Calculated properties

r2SCAN+rVV10 predicts that the reaction O-SiH(NMe2)2* + H2O → O-Si(NMe2)2(OH)* + H2 (co-reactant's ligand exchange; following O-H* + SiH(NMe2)3 → O-SiH(NMe2)2* + HNMe2; the grafted Si is bonded to one O of the surface) on hydroxylated α-cristobalite SiO2(101) (single silanols, 4.9 OH/nm²) (in-plane supercell area of 1.63 nm²) (remark: not checked against measurements; includes a rearrangement after desorption) has a desorption energy of the gaseous byproduct of -0.37 eV.